Crystal  Symmetry  Functional  Formation energy [eV per atom]
HgO6Pb2Zn  R3  LDA  -1.27
Al5Ni4Rh  P4/mmm  r2SCAN  -0.77